{"compound": "gaseous TeCl(OMe)", "system": "name: chloro(methoxo)tellurium", "method": "binary-encounter-Bethe (BEB) theory on Hartree-Fock orbitals with an ωB97M-V threshold", "remark": "not checked against measurements", "total electron-impact ionization cross section at 10 eV [Å²]": 0.390, "total electron-impact ionization cross section at 12 eV [Å²]": 0.917, "total electron-impact ionization cross section at 15 eV [Å²]": 2.25, "total electron-impact ionization cross section at 20 eV [Å²]": 4.84, "total electron-impact ionization cross section at 30 eV [Å²]": 8.48, "total electron-impact ionization cross section at 50 eV [Å²]": 11.4}
{"compound": "tetragonal tin monophosphide", "system": "cell and coordinates from the r²SCAN meta-GGA", "method": "hybrid DFT (HSE06)", "ballistic conductance per area (across the (001) plane) [×10¹⁵ S/m²]": 0.215, "ballistic conductance per area (across the (100) plane) [×10¹⁵ S/m²]": 0.775, "ballistic conductance per area (across the (110) plane) [×10¹⁵ S/m²]": 0.673, "ballistic conductance per area (across the (101) plane) [×10¹⁵ S/m²]": 0.660, "ballistic conductance per area (across the (111) plane) [×10¹⁵ S/m²]": 0.628}
{"compound": "the reaction Al(acac)(CH3)2* → Al(CH3)2* + acac* on Rh(111)", "system": "acac: acetylacetonate", "method": "RPBE//rev-vdW-DF2", "remark": "this method puts whole depositions too far uphill; a bond is so stretched that an adsorbate may be little more than its pieces", "reaction energy (each species adsorbed separately) [eV]": 0.56}
{"compound": "OsLa3", "space_group": "#62", "system": "r2SCAN cell and atomic positions, with b > a > c", "method": "DFT (PBEsol)", "product ρλ of resistivity and mean free path (constant mean free path, along a) [×10⁻¹⁶ Ω m²]": 33.8, "product ρλ of resistivity and mean free path (constant mean free path, along b) [×10⁻¹⁶ Ω m²]": 27.1, "product ρλ of resistivity and mean free path (constant mean free path, along c) [×10⁻¹⁶ Ω m²]": 30.9, "product ρλ of resistivity and mean free path (constant mean free path, from the conductivity's mean over directions) [×10⁻¹⁶ Ω m²]": 30.4}
{"compound": "N on O's site in amorphous InGaZnO4 (cooled at 270 K/ps)", "system": "at an O site originally bonded to Ga at 1.82 Å, In at 2.13 Å, In at 2.18 Å", "method": "DD-PBE0", "remark": "a learned potential made the glass; not checked against measurements, and a related check on crystals missed; a single hole may be bound too weakly; one site in one model", "transition level below conduction band (+1/0) [eV]": 1.42, "transition level below conduction band (0/-1) [eV]": 0.81, "transition level above valence band (+1/0) [eV]": 1.87, "transition level above valence band (0/-1) [eV]": 2.48}
{"compound": "a-SiO2 with a surface OH coverage of 4.1 per nm²", "system": "dicarbonyl(cyclopentadienyl)cobalt adsorbed, in-plane cell area 1.45 nm²", "method": "optB88-vdW//r2SCAN+rVV10", "remark": "not checked against measurements; one patch of a glass that a learned potential made; the slab has a lower form", "molecular adsorption energy (negative if bound) [eV]": -1.13}
{"compound": "gas-phase ion-pair process e⁻ + Mo(NH2)3 → Mo(NH2)2⁺ + NH2⁻ + e⁻", "method": "r2SCAN-D4//ωB97X-D3(BJ)", "remark": "not checked against measurements", "thermochemical threshold energy at 0 K [eV]": 9.70}
{"compound": "single-layer MoS2 nanosheet", "system": "one impact of a neutral 5 eV Cl atom, normal incidence, impact parameters 1.44 and 1.89 Å to two top-layer S atoms, slab at 0 K, depth measured from the topmost host atom, positive inward", "method": "r2SCAN molecular dynamics", "remark": "one trajectory, not a mean", "kinetic energy of the slab (at 89.7 fs) [eV]": 1.93, "kinetic energy of the slab (at 108.2 fs) [eV]": 1.36, "kinetic energy of the slab (at 127.2 fs) [eV]": 1.13, "kinetic energy of the slab (at 147.3 fs) [eV]": 2.03, "kinetic energy of the slab (at 190.8 fs) [eV]": 1.59}
{"compound": "gaseous MnO2F", "system": "name: fluorodioxomanganese", "method": "PBE0-D3(BJ)//ωB97X-D3(BJ)", "remark": "the singlet is spin-contaminated, so the true gap is probably about twice this; a ground state's spin is unsure", "electronic energy of the singlet relative to the triplet [eV]": 0.35}
{"compound": "gas-phase dissociative electron attachment e⁻ + SiMe2(NEt2) → SiMe2 + NEt2⁻", "method": "CCSD(T)//ωB97X-D3(BJ)", "remark": "not checked against measurements", "thermochemical threshold energy at 0 K [eV]": 2.16}
{"compound": "gaseous Hf(NEt2)3", "system": "name: tris(diethylamido)hafnium", "method": "ωB97M-V//ωB97X-D3(BJ)", "change in the cation's energy on relaxing from the neutral's geometry (the cation is rearranged) [eV]": -0.63}
{"compound": "CH3F* ⟶ CH3* + F* at the Ni-terminated (100) facet of δ-phase Ni2Si (lattice constants b < a < c)", "method": "harmonic transition-state theory on optB88-vdW//rev-vdW-DF2", "remark": "the same calculation in rev-vdW-DF2 missed its lab check on barriers", "log10 of the forward rate constant in s⁻¹ (200 °C)": 0.4, "log10 of the forward rate constant in s⁻¹ (300 °C)": 2.4, "log10 of the forward rate constant in s⁻¹ (400 °C)": 3.8, "log10 of the backward rate constant in s⁻¹ (300 °C, per site at unit coverages)": -8.1, "log10 of the reaction probability per collision from the gas (300 °C)": -9.1}
{"compound": "one Ru atom on free-standing pristine monolayer InSe", "system": "at its deepest site", "method": "r2SCAN+rVV10", "distance from the sheet's mid-plane [Å]": 0.00, "Bader charge of Ru [e]": -0.53, "Hirshfeld moment of Ru [μB]": 0.00, "net spin moment [μB]": 0, "shortest Ru-In distance [Å]": 2.71, "shortest Ru-Se distance [Å]": 2.78}
{"compound": "amorphous In-Ga-O with In:Ga = 1:5", "system": "O atom (bonded to 1 In and 2 Ga; to 2 In and 2 Ga without the defect; 2.45 Å from the defect) at an O vacancy (charge +2; the missing O was bonded to 1 In and 3 Ga; nearest metals In at 2.0 Å, Ga at 2.2 Å, Ga at 2.4 Å, Ga at 2.8 Å and Ga at 3.3 Å)", "method": "LAK on r2SCAN geometries", "remark": "such values missed their lab check; a learned potential made the glass; includes a lasting rearrangement of the glass", "quadrupole coupling C_Q of ¹⁷O [MHz]": 3.98}
{"compound": "the gas-phase dissociation W(C2H4)(CO)5⁺ → W(C2H4)(CO)4⁺ + CO", "method": "ωB97M-V//ωB97X-D3(BJ)", "remark": "not checked against measurements; far from the other functionals", "dissociation energy at 0 K [eV]": 1.56}
{"compound": "acetylacetone (enol) adsorbed on bare θ-TaN(0001), ending in Ta", "system": "undissociated, 1.12 molecules/nm²", "method": "vdW-DF2", "remark": "the surface is metastable, as it has a lower form", "shortest bond from adsorbate O to surface Ta [Å]": 2.14}
{"compound": "gas-phase dissociation YCl3(NHMe2) → YCl3 + HNMe2", "method": "B2GP-PLYP-D3(BJ)//ωB97X-D3(BJ)", "remark": "not checked against measurements", "bond dissociation energy at 0 K [eV]": 1.79}
{"compound": "gas-phase ion-pair dissociation e⁻ + ZrHCl3 → ZrCl3⁺ + H⁻ + e⁻", "method": "B2GP-PLYP-D3(BJ)//ωB97X-D3(BJ)", "remark": "not checked against measurements", "thermochemical threshold energy at 0 K [eV]": 10.18}
{"compound": "solid Cu4(hmds)2(C7H16N3)2 (C7H16N3 has SMILES CCN(CC)C(=[N-])N(C)C)", "system": "molecular crystal, space group Pc, 2 formula units per primitive cell", "method": "rev-vdW-DF2", "remark": "this method missed its lab check on differences between like compounds; this functional's sublimation energies depend on the pseudopotentials", "static sublimation energy (no vibrations) [kJ/mol]": 191.0, "sublimation enthalpy at 298 K (estimated as the static energy minus 2RT) [kJ/mol]": 186.1, "energy to separate the crystal into unrelaxed molecules [kJ/mol]": 208.7, "energy change of a free molecule on relaxing from its shape in the crystal [kJ/mol]": -17.7}
{"compound": "Si(100)-(2×1), with one F on each dimer atom", "system": "etch step (*Si)2(*SiF)SiF + NH3(g) → (*Si)2(*SiF)Si(NH2) + HF(g) (NH3 replacing F), 1.18 nm² cell", "method": "transition-state theory on rev-vdW-DF2//r2SCAN+rVV10", "remark": "r2SCAN+rVV10 missed its lab check on barriers; the products lie above the transition state", "log10 of the rate of crossing the barrier in s⁻¹ (from the gas at 1 Torr, per free site, 25 °C)": 0.7, "log10 of the rate of crossing the barrier in s⁻¹ (from the gas at 1 Torr, per free site, 250 °C)": 1.4, "log10 of the rate of crossing the barrier in s⁻¹ (from the gas at 1 Torr, per free site, 600 °C)": 1.9, "log10 of the rate constant of crossing the barrier in s⁻¹ (from the adsorbed state, 25 °C)": 2.6, "log10 of the rate constant of crossing the barrier in s⁻¹ (from the adsorbed state, 250 °C)": 6.5, "log10 of the rate constant of crossing the barrier in s⁻¹ (from the adsorbed state, 600 °C)": 8.6}
{"compound": "gaseous CrOCl2⁺", "system": "doublet, cation of: dichlorooxochromium", "method": "ωB97X-D3(BJ)", "zero-point energy [eV]": 0.179}
{"compound": "the aqueous cleavage of the In-P bond of In(OH)2(H2O)-PH2 (a cluster model of InP) by acetic acid", "system": "3 further explicit waters, etchant at 1 mol/L, a path on which the metal first binds the new group", "method": "ωB97M-V/SMD//B3LYP-D4", "remark": "this method missed its lab check; includes the metal's uptake of water; the metal may hold too few waters", "Gibbs energy of the third intermediate relative to the separated reactants (with the bond whole and a new group other than water on the metal, 25 °C) [kJ/mol]": -3.7, "Gibbs energy of the product complex relative to the separated reactants (25 °C) [kJ/mol]": -2.3}
{"compound": "gas-phase reaction Ge(OH) → Ge + OH", "method": "a collision-limit estimate on ωB97M(2)//PBE0-D3(BJ)", "remark": "not checked against measurements", "log10 of an upper bound on the high-pressure rate constant in s⁻¹ (200 °C)": -30.0, "log10 of an upper bound on the high-pressure rate constant in s⁻¹ (300 °C)": -22.1, "log10 of an upper bound on the high-pressure rate constant in s⁻¹ (400 °C)": -16.5}
{"compound": "gaseous TiCl3(OAc)⁻", "system": "doublet, anion of: (acetato)trichlorotitanium", "method": "ωB97X-D3(BJ)", "Hirshfeld charge on the Ti atom [e]": 0.32, "least positive Hirshfeld charge on one Cl atom [e]": -0.34, "most positive Hirshfeld charge on one Cl atom [e]": -0.33, "Hirshfeld charge on the acetato ligand [e]": -0.32, "Hirshfeld spin population on the Ti atom": 0.90, "lowest Hirshfeld spin population on one Cl atom": 0.02}